Simulation summary

[r2SCAN+rVV10] Mo0.5W0.5Te2 on WSe2: binding energy = 17.4 meV/Å², spacing = 3.73 Å, interface dipole = -0.0469 eV
[r2SCAN] amorphous SiO2/HfO2 with a mixed-oxide dipole layer (50% Sc, 50% Sr) (remark: a learned potential made the glass): threshold shift = -0.715 V, added thickness = 2.29 Å, energy per cation from its crystalline oxide = -0.525 eV
[r2SCAN+rVV10 with HSE06 band edges] KH (110)/orthorhombic CsPbBr3 (010) junction: valence offset (film less substrate) = -1.10 eV, conduction offset (film less substrate) = 1.74 eV
[r2SCAN+rVV10] rutile-type TiO2 (100) with a Pt3Sn (111) overlayer (remark: this method failed a lab check: a work of adhesion's change between two substrates): work of separation = 0.420 J/m², work of adhesion (at most twice the metal's surface energy) = 0.418 J/m², contact angle = 139 degrees
[r2SCAN] HfV/a-Al2O3 stack (remark: a learned potential made the glass): work function of the parted electrode = 3.56 eV, unrelaxed work of separation = 3.71 J/m²
[r2SCAN with HSE06 band edges] TiSi/AlGaAs2 (110) metal-semiconductor junction (remark: this method failed a lab check: a barrier's change between two contacts on one III–V crystal; this method failed a lab check: a barrier's change between two nitrides or other such compounds on Si or Ge): electron barrier = 0.862 eV, hole barrier = 0.877 eV
[r2SCAN+rVV10] I-42d CuAlTe2(110) on P3221 SiO2(10-11), fit 2: shortest distance across = 1.72 Å
[r2SCAN+rVV10] hexagonal C (0001) on top of LiF (100) (remark: this method failed a lab check: work of separation): work of separation = 0.297 J/m²